gamma-sodium ferrite
functional: r²SCAN+U
strain at the best simple match to Ni(001) that keeps its symmetry: 11.6 %